formula & space group & functional & remark & result \\
\hline
NiAuO2 & R-3m & r2SCAN+U & - & E$_{form}$ -0.76 eV/atom \\
half-Heusler ZrRhBi & - & r²SCAN & - & average atomic basin volume of zirconium from Bader analysis 15.6 Å^3; average atomic basin volume of rhodium from Bader analysis 22.6 Å^3; average atomic basin volume of bismuth from Bader analysis 27.6 Å^3 \\
orthorhombic CaLuNi$_{2}$Al$_{4}$ & Amm2, #38 & r²SCAN & - & theoretical E$_{gap}$ 0.00 eV \\
MgNiAl2 & Cmcm & r²SCAN & - & second-order elastic constant C$_{44}$ 39.3 GPa; second-order elastic constant C$_{55}$ 79.7 GPa; second-order elastic constant C$_{66}$ 63.4 GPa \\
monoclinic PdPoI$_{2}$ & P2$_{1}$/m, #11 & r2SCAN+rVV10 & - & E$_{hull}$ 0.0 meV atom⁻¹; E$_{coh}$ 2.75 eV/atom; ρ 7.41 g cm⁻³; SOC-corrected formation energy -0.260 eV/atom \\
hexagonal Ba$_{3}$Cu$_{2}$Zn$_{4}$ & P$\bar{6}$m2, #187 & r²SCAN & - & CIELAB lightness L* 84; color coordinate a* 0.00; CIELAB b* 8; colour coordinate C* (CIELAB) 8 \\
monoclinic Sr$_{3}$ScZr$_{2}$As$_{6}$ & C2/m, #12 & r2SCAN+rVV10 & - & CIELAB lightness L* 69; color coordinate a* -3; CIELAB b* 14; colour coordinate C* (CIELAB) 15 \\
rhombohedral KTiS$_{2}$ & R3m, #160 & r²SCAN & - & partial DOS of Ti 3d states at E$_{F}$ per eV and Ti atom 0.96; partial DOS of S 3p states at E$_{F}$ per eV and S atom 0.076 \\
YHfCo2 & P4/mmm & r²SCAN & metallic, and in good metals electrons carry most of the heat & Pugh's ratio B/G 1.67; longitudinal elastic wave velocity (v$_{l}$) 4.68 km s⁻¹; transverse sound velocity 2.70 km s⁻¹; mean acoustic wave velocity 3.00 km s⁻¹; Debye temperature θ$_{D}$ 344 K; theoretical minimum κ$_{L}$ 0.83 W/(m K) \\
rhombohedral Ba$_{2}$AcNbO$_{6}$ & R$\bar{3}$, #148 & r²SCAN & - & E$_{hull}$ 15 meV atom⁻¹; E$_{coh}$ 6.35 eV/atom; ρ 6.83 g cm⁻³; SOC-corrected formation energy -3.245 eV/atom \\
rhombohedral K$_{2}$GeTe$_{3}$O$_{12}$ & R$\bar{3}$m, #166 & r²SCAN & - & theoretical E$_{gap}$ 1.64 eV \\
orthorhombic TlHgAlF$_{6}$ & Imma, #74 & r²SCAN & - & electron band mass 1.70 m₀ \\
orthorhombic (HPOCl$_{3}$)(AsF$_{6}$) & Pnma, #62 & r2SCAN+rVV10 & - & E$_{hull}$ 80 meV atom⁻¹; E$_{coh}$ 3.47 eV/atom; ρ 2.68 g cm⁻³ \\
orthorhombic NaPdUS$_{3}$ & Cmcm, #63 & r²SCAN & - & V$_{zz}$(Na) 0.34 ×10²¹ V/m²; electric field gradient asymmetry η at the sodium nucleus 0.51; magnitude of the Na quadrupole coupling constant 0.859 MHz; frequency of the uppermost Na NQR line 0.448 MHz \\
monoclinic PbAl$_{2}$I$_{2}$Br$_{6}$ & C2/m, #12 & r2SCAN shifted to the HSE06 gap + SOC & - & photon energy hν at the 1 per micron onset of direct absorption 3.24 eV; theoretical excess of the optical onset over the energy gap 0.09 eV; photon energy hν at the 10 per micron onset of direct absorption 3.98 eV; optical absorption coefficient for vertical transitions at a wavelength of 589 nm 0.00 per μm; theoretical maximum power conversion efficiency of a 0.5 μm thick solar cell from direct absorption 2.6 % \\
hexagonal YZnIn & P6$_{3}$mc, #186 & r²SCAN & - & average atomic basin volume of yttrium from Bader analysis 17.2 Å^3; average atomic basin volume of zinc from Bader analysis 21.5 Å^3; average atomic basin volume of indium from Bader analysis 29.1 Å^3 \\
trigonal CsLiSeO$_{4}$ & P31c, #159 & r²SCAN & - & E$_{hull}$ 0.0 meV atom⁻¹; E$_{coh}$ 3.87 eV/atom; ρ 3.74 g cm⁻³ \\
cubic V$_{6}$PdPt & Pm$\bar{3}$, #200 & r²SCAN & - & incompressibility 196 GPa \\
Ca2YPaSb4 & P2/m & r2SCAN+rVV10 & - & electron band mass 0.48 m₀ \\
trigonal LiMnVF$_{6}$ & P321, #150 & r2SCAN+U & - & V$_{zz}$(Mn) -1.87 ×10²¹ V/m²; electric field gradient asymmetry η at the manganese nucleus 0.60; magnitude of the Mn quadrupole coupling constant 14.9 MHz; frequency of the uppermost Mn NQR line 4.21 MHz; V$_{zz}$(V) -8.80 ×10²¹ V/m²; electric field gradient asymmetry η at the vanadium nucleus 0.49 \\
monoclinic BaAgCuCl$_{5}$ & C2/c, #15 & HSE06 & - & theoretical smallest direct band-gap energy E$_{g}$,dir 0.63 eV \\
Sr2IrTaO6 & C2/m & r²SCAN & - & mean Bader charge on strontium atoms 1.64 e; mean Bader charge on iridium atoms 1.52 e; mean Bader charge on tantalum atoms 2.92 e; mean Bader charge on oxygen atoms -1.29 e \\
monoclinic CsPuO$_{4}$ & P2$_{1}$/c, #14 & r2SCAN+U & - & electron occupation of the 5p subshell per cesium atom 5.9; Cs 5p-band center vs. VBM (occupied states) -6.24 eV; electron occupation of the 6d subshell per plutonium atom 1.6; Pu 6d-band center vs. VBM (occupied states) -3.16 eV; electron occupation of the 5f subshell per plutonium atom 4.8; Pu 5f-band center vs. VBM (occupied states) -1.66 eV \\
monoclinic Rh$_{8}$PdPt$_{2}$ & C2/m, #12 & r²SCAN & - & Re ε$_{r}$ at 633 nm wavelength -35; imaginary part of the dielectric function at 633 nm 28 \\
orthorhombic Er$_{2}$CrS$_{4}$ & Pca2$_{1}$, #29 & r²SCAN & - & largest sphere-integrated spin magnetic moment (4f moments omitted) 3.42 Bohr magnetons; average spin splitting in the highest 1 eV of occupied states 0.003 eV; mean spin-splitting energy over the first 1 eV of the unoccupied bands 0.007 eV; ΔE (lowest non-altermagnetic order minus lowest altermagnetic order) 0.8 meV per magnetic atom \\
triclinic Zn$_{3}$Ga$_{3}$Al$_{2}$ & P$\bar{1}$, #2 & r²SCAN & - & nearest-neighbour bond length d(Zn–Ga) 2.56 Å; nearest-neighbour bond length d(Zn–Al) 2.72 Å \\
tetragonal LaScPt$_{2}$Zn & I$\bar{4}$m2, #119 & r²SCAN & - & Re ε$_{r}$ at 633 nm wavelength -2.4; imaginary part of the dielectric function at 633 nm 13 \\
triclinic RbHg$_{2}$RuBr$_{8}$ & P$\bar{1}$, #2 & r2SCAN+rVV10 & - & depth of the other spin channel's band edge below the valence band maximum 0.26 eV; absolute difference between majority- and minority-spin CBM energies 0.91 eV \\
hexagonal Ta$_{3}$Sb$_{2}$S$_{6}$ & P6$_{3}$/mcm, #193 & r²SCAN & - & ⟨ε$_{2}$^inter⟩ (800–2500 nm) 7.7 \\
trigonal RbNaNpF$_{6}$ & P$\bar{3}$1c, #163 & r²SCAN & - & E$_{hull}$ 56 meV atom⁻¹; E$_{coh}$ 4.83 eV/atom; ρ 4.16 g cm⁻³; SOC-corrected formation energy -3.561 eV/atom \\
orthorhombic Ba$_{3}$Si$_{2}$ & Cmmm, #65 & r²SCAN & - & V$_{zz}$(Si) -3.30 ×10²¹ V/m²; electric field gradient asymmetry η at the silicon nucleus 1 \\
tetragonal CrPd$_{6}$Te$_{2}$ & I4mm, #107 & r²SCAN & - & Fermi-level density of states g(E$_{F}$) in the presence of SOC 0.76 per eV per atom \\